TiNbCN [#160], neutral C antisite on the N site, supercell of 28 atoms
functional: PBE
avg. 1NN radial relaxation around the defect (+ outward, − inward): -0.030 angstrom
displacement d_max of the most displaced host atom: 0.039 angstrom

InGa₅P₂As₄ [#6], neutral Ga vacancy (site 3 of 5), supercell of 24 atoms
functional: PBEsol
avg. 1NN radial relaxation around the defect (+ outward, − inward): -0.216 angstrom
displacement d_max of the most displaced host atom: 0.296 angstrom